First-principles data

Cu2SiSe3 (Cmc2_1, No. 36) / DFT (r2SCAN) / E_form: -0.35 eV atom⁻¹
HgGaBr (P3m1) / r2SCAN+rVV10 / E_form: -0.39 eV atom⁻¹
ScCuIn intermetallic (P6_3/mmc, No. 194) / MACE-MPA-0 (machine-learned potential) / E_form: -0.33 eV atom⁻¹
ZrGe5O3 (P31m) / DFT (PBEsol) / E_form: -0.73 eV atom⁻¹
VSnS3Se (Pm) / SCAN (remark: doubtful: it includes the strain energy of another functional's geometry) / E_form: -0.61 eV atom⁻¹
AuCu2SbS4 (I-42m) / PBEsol+D3(BJ) (remark: doubtful: it includes the strain energy of another functional's geometry) / E_form: -0.18 eV atom⁻¹
ZnNa2SiTe4 (I-4, No. 82) / DFT-LDA / E_form: -0.46 eV atom⁻¹
CsScBiH (P3m1) / r2SCAN+D3(BJ)-ATM / E_form: -0.53 eV atom⁻¹
VWGe2Si2 (C2/m) / r2SCAN+D3(BJ)+SOC / E_form: -0.19 eV atom⁻¹
barium strontium silver selenide (BaSr3Ag4Se6) (Cm, No. 8) / hybrid DFT (HSE06) / E_form: -1.35 eV atom⁻¹
AuBiIn intermetallic (F-43m, No. 216) / rSCAN / E_form: -0.06 eV atom⁻¹
InCuSiTe4 (I-4, No. 82) / DFT-LDA (remark: doubtful: it includes the strain energy of another functional's geometry) / E_form: -0.09 eV atom⁻¹